First-principles data

DFT (PBEsol) gives NiAs-type ScTe [P63/mmc] (+2% biaxial strain in the (11-20) plane, other dimensions held) a density of states within about 0.2 eV of the Fermi level of 0.857 states/eV per atom, a mean Fermi velocity of 2.981 10⁵ m/s, an energy relative to the unstrained cell of 10.27 meV/atom and a mean in-plane stress, positive in tension of 3.141 GPa.
DFT (PBEsol) predicts that Ag1 Ge1 In1 Te4 [I-4] has a hole mass (harmonic mean over directions) of 0.169 m_e, a shear modulus (Hill average) of 12.18 GPa, a Young's modulus (Hill average) of 31.52 GPa, an elastic constant C11 of 38.70 GPa, an elastic constant C12 of 12.98 GPa and an elastic constant C13 of 23.11 GPa.
HSE06 hybrid DFT predicts that Ta2MoZn [P4/mmm] (remark: doubtful) has a mean Fermi velocity of 4.757 10⁵ m/s.
PET-OMat-S (machine-learned potential) predicts that HfPd2 [P6/mmm] has a volume of 17.2 Å³ per atom.
r2SCAN meta-GGA predicts that CuGeSb [P213] (remark: without LO-TO splitting) has a highest zone-center phonon frequency of 204 cm⁻¹.
DFT-LDA gives Cd2 S4 Si1 [I-42m] (+3% uniaxial strain along [100]) a calculated smallest direct gap of 2.381 eV.
r²SCAN+rVV10 gives Al1 Ni4 Y1 [Cmmm] a formation energy of -0.49 eV per atom.
r2SCAN meta-GGA gives Lu4 Nb1 Si4 V3 [I-42m] (remark: doubtful) a lowest optical phonon at the zone centre (negative if imaginary) of 85.13 cm⁻¹.
mBEEF predicts that Ga5NSb4 [Cm] (remark: doubtful: it includes the strain energy of another functional's geometry) has a formation energy of -0.07 eV per atom.
r²SCAN+D3(BJ)-ATM predicts that In9 Mo2 Nb1 [Fmmm] has a volume of 20.1 Å³ per atom.
HSE06 hybrid DFT gives Al1 Ba1 Pd2 [Pmmn] (remark: doubtful) a density of states within about 0.2 eV of the Fermi level of 0.317 states/eV per atom.
DFT (PBEsol) gives Cs3RbAu2P2 [Pm] a bulk modulus of 20 GPa.